Calculated properties

Formula	Symmetry	Method	Remark	Energy of mixing ΔE_mix (reference states: GaAs and GaSb, both in space group F-43m) [meV atom⁻¹]
cubic ordered GaSb0.75As0.25	P-43m	r2SCAN	doubtful: it includes the strain energy of another functional's geometry	23.93
cubic ordered GaSb0.25As0.75	P-43m	RPBE	doubtful: it includes the strain energy of another functional's geometry	22.23